{"formula": "La3YGa4", "sg": "P4/mmm", "case": "neutral La-on-Y antisite, 32-atom cell, from the pure elements", "xc": "DFT-r2SCAN", "defect formation energy [eV]": 0.14}
{"formula": "tetragonal La-Ag-Zn compound La4AgZn3", "sg": "P4/mmm", "case": "substitutional Y on the La site (next to 4 Ag, 6 La and 4 Zn), 1 out of 16", "xc": "DFT-HSE06", "density of electronic states g(E) within roughly 0.4 eV on either side of the Fermi level [states/eV per atom]": 0.770}
{"formula": "SrO4Cl2", "case": "neutral O monovacancy in a sheet, 28-atom supercell", "xc": "DFT-PBEsol", "remark": "doubtful", "ionization energy [eV]": 5.00}
{"formula": "cubic Pd-Ni-Zn-In compound PdNiZnIn(110) surface", "sg": "F-43m", "case": "6.5 Å thin film", "xc": "DFT-HSE06", "density of electronic states g(E) within roughly 0.2 eV on either side of the Fermi level [states/eV per atom]": 0.374}
{"formula": "Ca3Mg4Sc", "sg": "P4/mmm", "case": "(110) surface, 13.4 Å film", "xc": "PET-OMAD-S (machine-learned potential)", "surface energy σ [J m⁻²]": 0.61}
{"formula": "ZrFe5Ga7", "sg": "C2", "case": "neutral Ga vacancy (next to 4 Fe and 6 Ga), 26-atom cell, from the pure elements", "xc": "DFT-r2SCAN", "defect formation energy [eV]": 1.29}
{"formula": "tetragonal yttrium hafnium nitride Y2HfN3", "sg": "I4/mmm", "case": "neutral Hf monovacancy, 30-atom supercell, elemental reference states", "xc": "r2SCAN+SOC", "remark": "doubtful: it includes the strain energy of another functional's geometry", "defect formation energy [eV]": 2.88}
{"formula": "Cs2K2HgSb2", "sg": "R-3m", "case": "(11-20) surface, 12.2 Å film", "xc": "HISS", "calculated band gap [eV]": 1.22}
{"formula": "rhombohedral magnesium iridium indium oxide Mg2IrInO6", "sg": "R3", "case": "substitutional Ru on the Ir site, 1 out of 4", "xc": "DFT-PBEsol", "remark": "not the ground state", "substitution energy [eV]": -0.83}
{"formula": "tetragonal yttrium manganese aluminum carbide YMn2Al2C", "sg": "P4/mmm", "case": "neutral Mn on the Al site, 24-atom supercell, elemental reference states", "xc": "DFT-PBEsol", "defect formation energy [eV]": 1.47}
{"formula": "monoclinic calcium hexafluorotitanate(100) surface", "sg": "C2/m", "case": "12.3 Å thin film", "xc": "SCAN+rVV10", "remark": "doubtful: it includes the strain energy of another functional's geometry", "surface energy σ [J m⁻²]": 0.38}
{"formula": "tetragonal calcium magnesium platinum phosphide Ca2MgPt7P3", "sg": "I-4m2", "case": "neutral P monovacancy (4-fold site), 26-atom supercell", "xc": "DFT-r2SCAN", "average outward breathing displacement of the defect's nearest neighbours [Å]": -0.135, "maximum change in position of a host atom [Å]": 0.143}